Computed values

Formula, Space group, System, expt., Method, Result
PdReS₂Se₂, #156, -, -, rev-vdW-DF2, lattice constant a 3.496 Å; unit cell dimension c 11.22 Å; density 7.199 g/cm^3; average nearest-neighbor distance 2.443 Å
ordered In₀.₄Ga₀.₄Al₀.₂P, #8, -1% biaxial strain in the (010) plane, -, PBEsol, lattice constant a 13.04 Å; length of lattice vector b 3.993 Å; unit cell dimension c 9.628 Å; density 4.191 g/cm^3; average nearest-neighbor distance 2.376 Å; shortest center-to-vertex distance in the P coordination polyhedron 2.329 Å
Hf₅SiN₈, #166, at 15 GPa, -, PBEsol, lattice constant a 6.208 Å; unit cell dimension c 14.48 Å; density 10.65 g/cm^3; average nearest-neighbor distance 1.986 Å; shortest center-to-vertex distance in the Hf coordination polyhedron 1.948 Å; longest Hf–X distance (X = first-shell neighbor) 2.130 Å
ordered BaHg₀.₅Zn₀.₅O₂, #3, +1.5% biaxial strain in the (100) plane, -, PBE, lattice constant a 7.124 Å; length of lattice vector b 6.128 Å; unit cell dimension c 10.63 Å; density 6.490 g/cm^3; average nearest-neighbor distance 2.164 Å; shortest center-to-vertex distance in the Ba coordination polyhedron 2.616 Å
PdReSe4, P3m1, at 1.5 GPa, -, rev-vdW-DF2, lattice constant a 3.561 Å; unit cell dimension c 11.14 Å; density 8.260 g/cm^3; average nearest-neighbor distance 2.521 Å; average nearest-neighbor distance at the 6-coordinate Pd site 2.496 Å
BP, P-6m2, +1% biaxial strain in the (0001) plane, unstrained BP (F-43m): density = 2.9 g/cm³, rev-vdW-DF2, lattice constant a 3.242 Å; unit cell dimension c 7.161 Å; density 2.129 g/cm^3; average nearest-neighbor distance 1.872 Å; shortest center-to-vertex distance in the B coordination polyhedron 1.872 Å; longest B–X distance (X = first-shell neighbor) 1.872 Å
NaBiSeTe, #156, -, -, PBEsol, lattice constant a 5.074 Å; unit cell dimension c 6.213 Å; density 5.257 g/cm^3; average nearest-neighbor distance 2.894 Å
Mg₂Cd₃HgTe₆, #8, +3% biaxial strain in the (100) plane, -, PBE, lattice constant a 19.50 Å; length of lattice vector b 4.813 Å; unit cell dimension c 9.600 Å; density 5.141 g/cm^3; average nearest-neighbor distance 2.860 Å; shortest center-to-vertex distance in the Te coordination polyhedron 2.840 Å
CoNiPAs, Pmm2, at 4 GPa, -, r2SCAN, lattice constant a 3.452 Å; length of lattice vector b 4.915 Å; unit cell dimension c 5.945 Å; density 7.360 g/cm^3; average nearest-neighbor distance 2.308 Å; shortest center-to-vertex distance in the Co coordination polyhedron 2.273 Å
ScGaO₃, #194, -, -, r2SCAN, lattice constant a 3.286 Å; unit cell dimension c 11.76 Å; density 4.915 g/cm^3; average nearest-neighbor distance 1.967 Å; shortest center-to-vertex distance in the Ga coordination polyhedron 1.897 Å; longest Ga–X distance (X = first-shell neighbor) 1.950 Å
ordered Sn₀.₄₃₇₅Ge₀.₁₂₅Si₀.₄₃₇₅, #156, at 1 GPa, -, r2SCAN, lattice constant a 4.168 Å; unit cell dimension c 27.71 Å; density 4.671 g/cm^3; average nearest-neighbor distance 2.517 Å; shortest center-to-vertex distance in the Si coordination polyhedron 2.335 Å; longest Si–X distance (X = first-shell neighbor) 2.614 Å
AuAg₂Sn, #25, +0.8% biaxial strain in the (010) plane, -, PBEsol, lattice constant a 3.039 Å; length of lattice vector b 9.279 Å; unit cell dimension c 5.378 Å; density 11.64 g/cm^3; average nearest-neighbor distance 2.868 Å; shortest center-to-vertex distance in the Au coordination polyhedron 2.832 Å